First-principles data

Compound, Symmetry, Functional, Electrical resistivity of a square nanowire 8 nm wide at 300 K [μΩ-cm]
V2TiC3, P-3m1, PBEsol, 49.3
NiAs-type scandium monotelluride, P6_3/mmc, PBEsol, 45.8